wurtzite GaN (P6_3mc, no. 186), pair made of the hydrogen interstitial and phosphorus replacing nitrogen, spin magnetic moments of 1 and 0 μB in charge states 0 and -1, respectively, metastable in charge state -1
functional: DD-r2SCAN + one-dimensional multiphonon theory with HSE06 coupling
remark: one charge is never the lowest (negative U); other routes probably dominate; depends on where the coupling is taken; such values missed their lab check badly, and real capture can be far faster
direct multiphonon capture cross-section at 300 K (hole capture at charge -1): 3.9e-22 cm²

Si2N2O (Cmc21), B on Si's site, net spin 2 μB at charge +1 and 1 μB at charge 0
functional: HSE06 + one-dimensional multiphonon theory
remark: the carrier changes its orbital on the way; such values missed their lab check badly, and real capture can be far faster
direct multiphonon capture cross-section at 300 K (hole capture at charge 0): 2.8e-16 cm²
direct multiphonon capture cross-section at 150 K (hole capture at charge 0): 3.1e-16 cm²
direct multiphonon capture cross-section at 450 K (hole capture at charge 0): 3.4e-16 cm²
direct multiphonon capture coefficient at 300 K (hole capture at charge 0): 2.2e-09 cm³/s
activation energy of the capture cross-section near 300 K (hole capture at charge 0): 0.01 eV

zinc-blende GaAs, pair made of a gallium vacancy and zinc replacing gallium, spin magnetic moments of 2 and 1 μB in charge states 0 and -1, respectively
functional: DD-r2SCAN + one-dimensional multiphonon theory with HSE06 coupling
remark: the same atoms are lower as another defect; it has rearranged away from the named sites; one vibration describes it poorly; from an extrapolated curve; near or past the s-wave limit, so it only shows fast capture; such values missed their lab check badly, and real capture can be far faster
direct multiphonon capture cross-section at 300 K (hole capture at charge -1): 6.6e-13 cm²

zinc-blende ZnS, zinc vacancy, spin magnetic moments of 1 and 0 μB in charge states +1 and 0, respectively
functional: DD-r2SCAN + one-dimensional multiphonon theory with HSE06 coupling
remark: from an extrapolated curve; near or past the s-wave limit, so it only shows fast capture; such values missed their lab check badly, and real capture can be far faster
direct multiphonon capture cross-section at 300 K (hole capture at charge 0): 1.3e-13 cm²

monoclinic indium gallium zinc oxide InGaZnO4 (P2/m, no. 10), pair made of an indium vacancy and magnesium replacing zinc, ordered-cation cell, In site, coordination number 6 (O), d_avg = 2.19 Å, M = 2 μB (q = -1), M = 1 μB (q = -2)
functional: HISS + one-dimensional multiphonon theory with HSE06 coupling
remark: the same atoms are lower as another defect; such values missed their lab check badly, and real capture can be far faster
direct multiphonon capture cross-section at 300 K (electron capture at charge -1): 8.5e-19 cm²

corundum (Al2O3), germanium replacing aluminum, spin magnetic moments of 0 and 1 μB in charge states +1 and 0, respectively
functional: HSE06 + one-dimensional multiphonon theory
remark: one charge is never the lowest (negative U); from an extrapolated curve; near or past the s-wave limit, so it only shows fast capture; such values missed their lab check badly, and real capture can be far faster
direct multiphonon capture cross-section at 300 K (electron capture at charge +1): 1.2e-12 cm²
direct multiphonon capture cross-section at 150 K (electron capture at charge +1): 2.5e-12 cm²
direct multiphonon capture cross-section at 450 K (electron capture at charge +1): 7.7e-13 cm²
direct multiphonon capture coefficient at 300 K (electron capture at charge +1): 2.3e-05 cm³/s
activation energy of the capture cross-section near 300 K (electron capture at charge +1): -0.03 eV

4H-SiC, pair made of the carbon self-interstitial and sulfur replacing carbon, at a hexagonal (h) C lattice site, total spin moment 0 μB in the +2 charge state and 1 μB in the +1 charge state
functional: HSE06 + one-dimensional multiphonon theory
remark: it has rearranged away from the named sites; the pair isn't bound at some charges; the carrier changes its orbital on the way; such values missed their lab check badly, and real capture can be far faster
direct multiphonon capture cross-section at 300 K (hole capture at charge +1): 7.6e-20 cm²
direct multiphonon capture cross-section at 150 K (hole capture at charge +1): 1.1e-20 cm²
direct multiphonon capture cross-section at 450 K (hole capture at charge +1): 2.1e-19 cm²
direct multiphonon capture coefficient at 300 K (hole capture at charge +1): 6.9e-13 cm³/s
activation energy of the capture cross-section near 300 K (hole capture at charge +1): 0.07 eV

beta-Ga2O3 (C2/m, no. 12), rhodium replacing gallium, on Ga bonded to 6 O at 2.00 Å on average, magnetization 1 μB per cell at charge +1 and 0 μB per cell at charge 0
functional: HISS + one-dimensional multiphonon theory with HSE06 coupling
remark: the host also self-traps holes; such values missed their lab check badly, and real capture can be far faster
direct multiphonon capture cross-section at 300 K (hole capture at charge 0): 2.2e-18 cm²

rutile TiO2, ruthenium replacing titanium, spin magnetic moments of 1 and 0 μB in charge states -1 and -2, respectively
functional: r2SCAN + one-dimensional multiphonon theory with HSE06 coupling
remark: depends on the cell's size; other routes probably dominate; such values missed their lab check badly, and real capture can be far faster
direct multiphonon capture cross-section at 300 K (electron capture at charge -1): 2.4e-18 cm²

wurtzite AlN, pair made of an aluminum vacancy and calcium replacing aluminum, spin magnetic moments of 1 and 0 μB in charge states +1 and 0, respectively
functional: HSE06 + one-dimensional multiphonon theory
remark: the same atoms are lower as another defect; the carrier moves to other atoms on the way, and a lower barrier may exist; such values missed their lab check badly, and real capture can be far faster
direct multiphonon capture cross-section at 300 K (hole capture at charge 0): 1.6e-19 cm²
direct multiphonon capture cross-section at 150 K (hole capture at charge 0): 1.8e-19 cm²
direct multiphonon capture cross-section at 450 K (hole capture at charge 0): 1.8e-19 cm²
direct multiphonon capture coefficient at 300 K (hole capture at charge 0): 1.5e-12 cm³/s
activation energy of the capture cross-section near 300 K (hole capture at charge 0): 0.00 eV

diamond cubic Si (Fd-3m, no. 227), pair made of the oxygen interstitial and the fluorine interstitial, spin magnetic moments of 0 and 1 μB in charge states +1 and 0, respectively
functional: HISS + one-dimensional multiphonon theory with HSE06 coupling
remark: one charge is never the lowest (negative U); from an extrapolated curve; such values missed their lab check badly, and real capture can be far faster
direct multiphonon capture cross-section at 300 K (electron capture at charge +1): 3.3e-14 cm²

baddeleyite-type HfO2, pair made of the copper interstitial and lanthanum replacing hafnium, spin magnetic moments of 1 and 0 μB in charge states +1 and 0, respectively
functional: HSE06 + one-dimensional multiphonon theory
remark: one vibration describes it poorly; the host also self-traps holes; depends on where the coupling is taken; such values missed their lab check badly, and real capture can be far faster
direct multiphonon capture cross-section at 300 K (hole capture at charge 0): 5.2e-18 cm²
direct multiphonon capture cross-section at 150 K (hole capture at charge 0): 2.4e-18 cm²
direct multiphonon capture cross-section at 450 K (hole capture at charge 0): 1e-17 cm²
direct multiphonon capture coefficient at 300 K (hole capture at charge 0): 3.4e-11 cm³/s
activation energy of the capture cross-section near 300 K (hole capture at charge 0): 0.04 eV